DFT results

Crystal & Space group & Theory & Result \\
\hline
Na2InBiI6 & R3, no. 146 & PET-OMAD-S (machine-learned potential) & Hill shear modulus 3.93 GPa; VRH-averaged elastic modulus E 10.75 GPa; elastic modulus C11 17.53 GPa; elastic modulus C12 10.76 GPa; elastic modulus C13 11.78 GPa; elastic modulus C33 17.89 GPa \\
MgZn2S2Se & I-4m2, no. 119 & PET-OMAD-S+D3(BJ) (machine-learned potential) & Hill shear modulus 24.75 GPa; VRH-averaged elastic modulus E 66.33 GPa; elastic modulus C11 112.3 GPa; elastic modulus C12 36.42 GPa; elastic modulus C13 58.88 GPa; elastic modulus C33 89.35 GPa \\
RbSrCO3F & P-6m2 & PBEsol & Hill shear modulus 24.12 GPa; VRH-averaged elastic modulus E 62.08 GPa; elastic modulus C11 88.65 GPa; elastic modulus C12 34.02 GPa; elastic modulus C13 22.86 GPa \\
BaSrAuSb & F-43m, no. 216 & PET-MAD-S 1.6 (machine-learned potential) & Hill shear modulus 17.45 GPa; VRH-averaged elastic modulus E 45.11 GPa; elastic modulus C11 74.94 GPa; elastic modulus C12 16.88 GPa; elastic modulus C44 12.25 GPa; ν (Hill average) 0.292 \\
Cs3O4F & I4/mmm & SevenNet-l3i5 (machine-learned potential) & Hill shear modulus 8.00 GPa; VRH-averaged elastic modulus E 20.34 GPa; elastic modulus C11 24.80 GPa; elastic modulus C12 13.31 GPa; elastic modulus C13 5.62 GPa; elastic modulus C33 35.07 GPa \\
CsCaCO3F & P-6m2 & SevenNet-0 (machine-learned potential) & Hill shear modulus 17.55 GPa; VRH-averaged elastic modulus E 46.77 GPa; elastic modulus C11 68.35 GPa; elastic modulus C12 32.84 GPa; elastic modulus C13 35.80 GPa; elastic modulus C33 75.05 GPa \\
Cu7Ag & Fm-3m, no. 225 & EAM (force field) & Hill shear modulus 20.91 GPa; VRH-averaged elastic modulus E 59.07 GPa; elastic modulus C11 121.5 GPa; elastic modulus C12 108.6 GPa; elastic modulus C44 43.50 GPa; ν (Hill average) 0.413 \\
Ta3TiCN3 & P4mm, no. 99 & PET-OMAD-S (machine-learned potential) & Hill shear modulus 135.3 GPa; VRH-averaged elastic modulus E 351.7 GPa; elastic modulus C11 458.2 GPa; elastic modulus C12 269.1 GPa; elastic modulus C13 169.7 GPa; elastic modulus C33 499.4 GPa \\
Sc5Au & C2/m, no. 12 & PBEsol & Hill shear modulus 33.79 GPa; VRH-averaged elastic modulus E 86.29 GPa; ν (Hill average) 0.277; polycrystalline P-wave velocity 4.544 km/s; transverse sound velocity vt of the polycrystalline aggregate 2.524 km/s; θD from the mean sound velocity 298.7 K \\
Ca2HfOS3 & Immm, no. 71 & MACE-MPA-0 (machine-learned potential) & Hill shear modulus 39.80 GPa; VRH-averaged elastic modulus E 102.9 GPa; ν (Hill average) 0.292; polycrystalline P-wave velocity 5.667 km/s; transverse sound velocity vt of the polycrystalline aggregate 3.070 km/s; θD from the mean sound velocity 370.7 K \\
Ti5Ni3 & P4/mmm & EAM (force field) & Hill shear modulus 38.25 GPa; VRH-averaged elastic modulus E 103.6 GPa; elastic modulus C11 139.0 GPa; elastic modulus C12 106.6 GPa; elastic modulus C13 113.0 GPa; elastic modulus C33 128.4 GPa \\
TiMoAuAl & Pmmm, no. 47 & SevenNet-0 (machine-learned potential) & Hill shear modulus 34.58 GPa; VRH-averaged elastic modulus E 96.48 GPa; ν (Hill average) 0.395; polycrystalline P-wave velocity 4.549 km/s; transverse sound velocity vt of the polycrystalline aggregate 1.893 km/s; θD from the mean sound velocity 254.0 K \\